B-Ta$_{2}$O$_{5}$, platinum replacing tantalum (Pt$_{\mathrm{Ta}}$) | HSE | 0–0 transition energy for electron capture starting from charge state 0: 3.32 eV | d$_{FC}$ (electron capture, initial charge state 0): 1.34 eV | mean energy of the phonons coupled to electron capture by a center of charge 0: 57 meV | lower bound on the electron–phonon coupling strength (Huang–Rhys S) for electron capture at defect charge 0: 23.6 | classical electron capture barrier for charge state 0: 0.73 eV | photoluminescence peak energy for radiative recombination of a conduction-band electron with the defect in charge state 0: 1.98 eV
excess V atom in non-crystalline Ti$_{37}$Al$_{27}$C$_{36}$, atom relaxed after insertion at the largest voids, unweighted mean over sites | PBEsol on r2SCAN geometries (remark: the same calculation in r2SCAN missed its lab check; a learned potential made the glass; the glass settled further at some sites; single hops understate the barrier to diffusion) | lowest barrier for a single hop: 1.00 eV | E$_{sol}$ at the saddle point of the easiest hop, referenced to bulk V: 1.18 eV
gas-phase ion-pair formation e⁻ + Si(NMe2)2 → Si(NMe2)⁺ + NMe2⁻ + e⁻ | ωB97M-V//ωB97X-D3(BJ) (remark: not checked against measurements) | thermodynamic threshold (T = 0 K): 9.36 eV
α-cristobalite SiO$_{2}$(101) slab with single (Q3) silanols at a coverage of 4.9 nm⁻², Hf atom (in C7H12HfNO; bonded to O, N and 5 C, and to O of the surface) of the adsorbed product of the step O-Hf(C5H5)(NMe2)2* + H2O → O-Hf(C5H5)(NMe2)(OH)* + HNMe2 (earlier: HfCp(NMe2)3 binds at O-H and loses NMe2 as HNMe2), 0.61 nm⁻² coverage | r2SCAN on r2SCAN+rVV10 geometries (remark: the product may have lower forms) | atoms-in-molecules (AIM) charge on Hf in the ground state: 2.41 e | final-state Bader charge of Hf, including the core-hole charge: 2.44 e | adsorbate Bader electron gain in the core-hole state (overstates charge transfer): 0.20
gaseous ReOCl3, name: trichlorooxorhenium | ωB97M-V//ωB97X-D3(BJ) (remark: not checked against measurements) | IE_v: 9.25 eV | adiabatic ionization energy (AIE): 9.02 eV | vertical electron affinity EA_v: 2.51 eV | adiabatic electron affinity EA_ad: 2.80 eV | vertical detachment energy of the anion: 3.11 eV
Ir (space group Fm-3m, cubic), self-supporting film (orientation (111), thickness 0.67 nm), 3 layers of atoms, upper face decorated with ordered nitrogen adatoms at an areal density of 7.8 nm⁻² | RPBE on rescaled r2SCAN geometries | Fermi-level DOS normalized per conductor atom: 1.04 states/(eV atom)
the reaction CH3NH* → CH3* + NH* on Mo(321) | RPBE//rev-vdW-DF2 (remark: not checked against measurements) | reaction energy with each species adsorbed separately: -0.76 eV
the reaction IrCp(CO)2(g) + Al(CH3)3(g) + H2(g) → IrAl(s) + CpH(g) + 1/3 C2H2(g) + 2 CO(g) + 7/3 CH4(g) | RPBE//rev-vdW-DF2 (remark: this method missed its lab check, putting depositions too far uphill) | ΔE$_{rxn}$ (electronic): -1.19 eV | ΔG$_{rxn}$ (200 °C, each gas at 1 bar): -2.63 eV | ΔG$_{rxn}$ (300 °C, each gas at 1 bar): -2.93 eV | ΔG$_{rxn}$ (400 °C, each gas at 1 bar): -3.22 eV